First-principles data

With DFT-r2SCAN, we obtain for β-AgVO3 [No. 8] a spontaneous polarisation of 4.1 μC/cm², a switching barrier upper bound of 2.0 meV/atom, a polar well depth upper bound of 1.6 meV/atom, an ideal switching field upper bound of 17.2 MV/cm and a non-polar reference's energy above the crystal of 1.6 meV/atom.